Calculated properties

Calculations on tetragonal Pu2KRb2O7 in I4/mmm with r²SCAN yield a DOS(E_F) (with SOC) of 0.25 per eV per atom.